Simulation summary

| crystal | system | functional | remark | frequency of the soft mode polarized along a [1/cm] | soft-mode frequency along the b axis [1/cm] | c-axis soft-mode frequency [1/cm] | ratio of the soft-mode dielectric strength to the ionic permittivity along a | fraction of the b-axis ionic permittivity due to the soft mode | proportion of the ionic dielectric response along c arising from the soft phonon |
|---|---|---|---|---|---|---|---|---|---|
| anatase TiO2 with 2 Y for Ti and 1 O vacancy in 12 formula units | lowest arrangement found, stress-free, space group P1, the ideal anatase cell's axes a ≤ b | LDA | the same calculation in r2SCAN+rVV10 missed its lab check; the cell is polar, so this may be a frozen ferroelectric's response | 272 | 90 | 373 | 0.12 | 0.22 | 0.10 |
| Sr3Ti2O7 in the Ruddlesden-Popper structure with 1 substitutional Hf on the Ti sublattice per 2-formula-unit cell | stress-free, space group C2, the ideal Ruddlesden-Popper cell's axes a ≤ b | r²SCAN+rVV10 | this method missed its lab check; the cell is polar, so this may be a frozen ferroelectric's response | 63 | 63 | 214 | 0.21 | 0.19 | 0.22 |
| Al-doped anatase TiO2 with 2 Al substituting for Ti and 1 oxygen vacancy per 16 formula units | SG P1, 1 SQS cell, unstressed, ideal-anatase axes a ≤ b | r²SCAN+rVV10 | this method missed its lab check | 275 | 275 | 322 | 0.11 | 0.14 | 0.10 |
| anatase-type TiO2 with Ti-site co-doping by 1 Sc and 1 V per 8 formula units | lowest-energy config. found, stress = 0, SG P-42m, ideal anatase axes, a ≤ b | LDA | the same calculation in r2SCAN+rVV10 missed its lab check | 194 | 194 | 312 | 0.13 | 0.13 | 0.58 |
| perovskite BaTiO3 with 3 Ba replaced by Ca in a supercell of 8 formula units | orthorhombic Pmm2, single special quasirandom structure, stress-free, pseudocubic axes a ≤ b ≤ c | LDA | the same calculation in r2SCAN+rVV10 missed its lab check; the perovskite cell's tilts and polarity may come from its cation order; the cell is polar, so this may be a frozen ferroelectric's response | 100 | 86 | 174 | 0.19 | 0.38 | 0.35 |
| Nd-doped anatase TiO2 with 2 Nd substituting for Ti and 1 oxygen vacancy per 8 formula units | space group P1, fully optimized lattice, most stable atomic arrangement found, axes referred to ideal anatase with a ≤ b | r²SCAN+rVV10 | this method missed its lab check; the anatase cell is probably only metastable; the anatase cell is partly reconstructed | 220 | 63 | 587 | 0.14 | 0.11 | 0.14 |
| TiO2 in the rutile structure with Y on 2 of the Ti sites and 1 O site left vacant in 8 formula units | lowest-energy config. found, fully strained (101) epi film on MoO2, SG P1, ideal rutile a, b, c axes | r²SCAN+rVV10 | this method missed its lab check; r2SCAN+rVV10 missed a lab check of how strain shifts anatase's soft mode; undoped rutile TiO2 comes out much too soft | 252 | 252 | 123 | 0.28 | 0.31 | 0.27 |
| superlattice of alternating (111) layers of perovskite SrTiO3 and LaAlO3 | alternating 1 and 1 cation layers, zero stress, space group I-4, pseudocubic axes with a ≤ b ≤ c | r²SCAN+rVV10 | this method missed its lab check; its symmetry isn't settled; omits the quantum motion that keeps real SrTiO3 non-polar | 14 | 14 | 143 | 0.71 | 0.71 | 0.26 |
| TiO2 in its rutile form | (110) film strained 25% of the way to the lattice of WO2, space group Imma, the ideal rutile cell's axes a ≤ b | LDA | the same calculation in r2SCAN+rVV10 missed its lab check; r2SCAN+rVV10 missed a lab check of how strain shifts anatase's soft mode; undoped rutile TiO2 comes out much too soft | 107 | 107 | 101 | 0.17 | 0.17 | 0.31 |
| TiO2 in its rutile form | (001) film of I-4 symmetry, in-plane lattice interpolated 50% of the way from unstrained to SnO2, rutile prototype axes a ≤ b | PBEsol | the same calculation in r2SCAN+rVV10 missed its lab check; r2SCAN+rVV10 missed a lab check of how strain shifts anatase's soft mode; undoped rutile TiO2 comes out much too soft | 108 | 108 | 109 | 0.43 | 0.43 | 0.33 |
| perovskite BaTiO3 with 5 Ti replaced by Sn in a supercell of 8 formula units | one quasi-random cell, stress-free, space group Amm2, pseudocubic axes a ≤ b ≤ c | r²SCAN+rVV10 | this method missed its lab check | 150 | 256 | 256 | 0.12 | 0.10 | 0.10 |
| W-doped anatase TiO2 (2 W on Ti sites and 1 Ti vacancy per 8 formula units) | space group P2, fully optimized lattice, most stable atomic arrangement found, axes referred to ideal anatase with a ≤ b | r²SCAN+rVV10 | this method missed its lab check; the cell is polar, so this may be a frozen ferroelectric's response | 210 | 210 | 456 | 0.11 | 0.11 | 0.19 |